Task: estimate the PET-MAD-S 1.6 (machine-learned potential) result for MgPb2S2Se (space group Immm).
Answer: formation energy per atom -0.9 eV atom⁻¹

Task: estimate the LDA result for In$_3$Ga$_2$AlAs$_6$ (indium gallium aluminum arsenide) (space group Cm).
Answer: formation energy per atom -0.3 eV atom⁻¹

Q: What does r²SCAN give for Sr$_2$HfSnO$_6$ (strontium hafnium tin oxide) (space group P4/mmm) (remark: doubtful: it includes the strain energy of another functional's geometry)?
A: The formation energy per atom is -3.1 eV atom⁻¹.

Q: What does GGA-PBEsol give for breithauptite (NiSb) (space group P63/mmc)?
A: The formation energy per atom is -0.3 eV atom⁻¹.
Experimentally, it has a formation enthalpy of -66.2 kJ/mol, or -0.343 eV/atom (γ).

Q: What does WC give for Sc$_4$In$_3$N$_7$ (scandium indium nitride) (space group R3m)?
A: The formation energy per atom is -1.3 eV atom⁻¹.

Q: What does PET-OMAD-S (machine-learned potential) give for Ti2Ge (space group Fd-3m)?
A: The formation energy per atom is 0.0 eV atom⁻¹.

Q: What does PET-MAD-S 1.6 (machine-learned potential) give for Sn3N4 (space group P31c)?
A: The formation energy per atom is 0.2 eV atom⁻¹.

Q: What does PBE+U give for KNa$_3$MnO$_4$ (potassium sodium manganese oxide) (space group P$\bar{1}$)?
A: The formation energy per atom is -1.7 eV atom⁻¹.

Q: What does GGA-PBEsol give for CuMgAsCl (space group I$\bar{4}$m2) (remark: doubtful: it includes the strain energy of another functional's geometry)?
A: The formation energy per atom is -0.4 eV atom⁻¹.

Q: What does r²SCAN give for YLuAl₄C₄ (space group P4/m)?
A: The formation energy per atom is 0.1 eV atom⁻¹.

Q: What does RPBE give for Ru$_2$RhCoAl$_4$ intermetallic (space group P4/mmm) (remark: doubtful: it includes the strain energy of another functional's geometry)?
A: The formation energy per atom is -0.8 eV atom⁻¹.

Task: estimate the PET-OMat-S (machine-learned potential) result for Cd₂AlNbS₆ (space group R3).
Answer: formation energy per atom -0.7 eV atom⁻¹

Q: What does RPBE give for Cd4STe2Se (space group Pmm2)?
A: The formation energy per atom is -0.5 eV atom⁻¹.

Task: estimate the AM05 result for Ni$_3$Ag$_3$Bi$_2$ intermetallic (space group Pm) (remark: doubtful: it includes the strain energy of another functional's geometry).
Answer: formation energy per atom 0.2 eV atom⁻¹

Q: What does GGA-PBE give for ordered W$_{0.5}$Mo$_{0.5}$S$_{0.5}$Se$_{1.5}$ (space group P3m1) (remark: doubtful: it includes the strain energy of another functional's geometry)?
A: The formation energy per atom is -0.7 eV atom⁻¹.

Q: What does LDA give for Mg4HfSnO8 (space group P2/m) (remark: doubtful: it includes the strain energy of another functional's geometry)?
A: The formation energy per atom is -3.0 eV atom⁻¹.

Task: estimate the vdW-DF2 result for PbTiI6 (space group R3).
Answer: formation energy per atom -1.3 eV atom⁻¹

Task: estimate the GGA-PBEsol result for ordered CdS$_{0.8}$Se$_{0.2}$ (space group Cm).
Answer: formation energy per atom -0.6 eV atom⁻¹

Task: estimate the rSCAN result for Cs$_2$RbAgF$_6$ (cesium rubidium silver fluoride) (space group Fm$\bar{3}$m) (remark: doubtful: it includes the strain energy of another functional's geometry).
Answer: formation energy per atom -2.3 eV atom⁻¹

Task: estimate the LDA result for YGa2N3 (space group P3m1).
Answer: formation energy per atom -1.0 eV atom⁻¹

Q: What does PET-OMAD-S (machine-learned potential) give for Hf2Si2PBr (space group P4mm)?
A: The formation energy per atom is -0.8 eV atom⁻¹.

Q: What does GGA-PBE give for Ba$_2$TiSnO$_6$ (barium titanium tin oxide) (space group Pmm2)?
A: The formation energy per atom is -2.6 eV atom⁻¹.

Task: estimate the SevenNet-0 (machine-learned potential) result for CsCuVN2 (space group P-4m2).
Answer: formation energy per atom -0.2 eV atom⁻¹

Q: What does PET-OMAD-S (machine-learned potential) give for Ca$_5$As$_3$H (space group P6$_3$/mcm)?
A: The formation energy per atom is -1.1 eV atom⁻¹.

Q: What does SCAN give for CsCl-type LiAu (space group Pm-3m) (remark: doubtful: it includes the strain energy of another functional's geometry)?
A: The formation energy per atom is -0.6 eV atom⁻¹.

Q: What does PBE+U give for PbV$_2$F$_8$ (lead vanadium fluoride) (space group I4/mmm)?
A: The formation energy per atom is -3.0 eV atom⁻¹.

Q: What does WC give for ZrSiC$_2$ (space group R3m)?
A: The formation energy per atom is 0.0 eV atom⁻¹.

Task: estimate the r²SCAN result for AlTaO$_4$ (aluminum tantalum oxide) (space group P$\bar{4}$m2) (remark: doubtful: it includes the strain energy of another functional's geometry).
Answer: formation energy per atom -3.0 eV atom⁻¹

Q: What does MACE-MPA-0 (machine-learned potential) give for Ga2Al3N4As (space group R3m)?
A: The formation energy per atom is -0.8 eV atom⁻¹.

Q: What does PET-OMat-S (machine-learned potential) give for HfTa$_2$Nb$_2$N$_5$ (hafnium tantalum niobium nitride) (space group R$\bar{3}$m)?
A: The formation energy per atom is -1.1 eV atom⁻¹.

Task: estimate the PW91 result for Cd$_3$SeTe$_2$ (space group Cm) (Cm configuration, 44% heteroatomic pairs) (remark: doubtful: it includes the strain energy of another functional's geometry).
Answer: formation energy per atom -0.5 eV atom⁻¹

Q: What does GGA-PBE give for TiW intermetallic (space group R3) (remark: doubtful: it includes the strain energy of another functional's geometry)?
A: The formation energy per atom is 0.1 eV atom⁻¹.